Computed values

Au4Cs4I3Br9 (Amm2) by PET-MAD-S 1.6 (machine-learned potential) -> volume 36.6 Å³ per atom
Ag2PdY3 (P4/mmm) by r2SCAN+SOC -> formation energy -0.53 eV per atom
AlRh2Nb, (110) film, around 8 angstroms thick, outermost aluminum swapped out for tin by optB88-vdW -> work function 4.63 eV
Ca2AgGaN (P21/m), (010) surface, 7.2 Å film by BEEF-vdW -> calculated band gap 0.00 eV
Ag4Au10ZrHf (Cmmm) by DFT-r2SCAN (remark: doubtful: it includes the strain energy of another functional's geometry) -> energy of mixing from ZrAu5Ag2 and HfAu5Ag2 in the I4/mmm structure 0.107 meV/atom
NbSr2N3 (001) surface (C2/c), 12.5 Å thick by DFT-PBEsol -> calculated smallest direct gap 1.904 eV
Nb3TiC2N2 (I4/mmm), neutral N self-interstitial (N_i), pure-element reservoirs, 32-atom supercell by r2SCAN+D3(BJ)-ATM+SOC -> formation energy 3.30 eV
Cd6Se5Te (Pm), As dopant on a Se site (As_Se) (site 3 of 5), 1 in every 10 substituted by DFT-r2SCAN (remark: doubtful) -> net spin moment of the cell 0.332 μB, largest spin moment on one atom 0.093 μB
NiRu3Zr2Ge3 (Amm2) by PET-OMat-S (machine-learned potential) -> bulk modulus 177 GPa
PdPtSc2 (110) surface (Fm-3m), 13.8 Å thick by DFT-r2SCAN -> density of states within about 0.2 eV of the Fermi level 0.640 states/eV per atom
CdAgCuGeSTe3 (P1) by DFT-r2SCAN -> volume 27.8 Å³ per atom
WO3 (Pbcm), Nb dopant on a W site (Nb_W), 1 in every 8 substituted by DFT-HSE06 (remark: doubtful: the cell isn't fully relaxed) -> calculated widest gap near the Fermi level 2.847 eV, calculated gap between filled and empty levels 0.000 eV; vs measured: undoped WO3 (P21/c): band gap 2.8 eV (approximate)
Zn2Pd8Sb (110) surface (C2/m), 3.9 Å thick by vdW-DF-cx -> work function 4.69 eV
CsF2 (I4/mmm) by PET-MAD-S 1.6 (machine-learned potential) -> bulk modulus 20 GPa
Ti4NO (100) surface (I4_1md), 10.4 Å thick by DFT-r2SCAN -> calculated band gap 0.00 eV
CuAgLaGe2 (100) surface (I-4m2), 4.3 Å thick by r2SCAN+D3(BJ)-ATM+SOC -> work function 3.78 eV